Simulation summary

Task: estimate the r2SCAN+rVV10 result for the reaction HfCp(NMe2)3 → C11H22HfN3* + H* (by C-H scission; HfCp(NMe2)3 = (cyclopentadienyl)tris(dimethylamido)hafnium) at a full inhibitor layer of trichloro(propyl)silane (bound by Si(nPr)Cl3 → SiC3H7Cl* + 2 Cl*; 1.3 per nm²) on pristine Ru(0001) (1.57 nm² cell) (remark: the inhibitors move aside, over an unknown barrier).
Answer: reacting C-H distance at the transition state 1.55 Å, reacting H-Ru distance at the transition state 1.66 Å and reacting C-Ru distance at the transition state 2.07 Å

Q: What does r2SCAN+rVV10 give for the reaction Hf(NMe2)4 → C8H23HfN4* + H* (by C-H scission; Hf(NMe2)4 = tetrakis(dimethylamido)hafnium) at a full inhibitor layer of N,N-dimethylaniline (bound by PhNMe2 → C8H10N* + ½ H2; 2.0 per nm²), less one molecule per cell, on pristine W(110) (1.48 nm² cell)?
A: The reacting C-H distance at the transition state is 1.44 Å, the reacting H-W distance at the transition state is 1.79 Å and the reacting C-W distance at the transition state is 2.48 Å.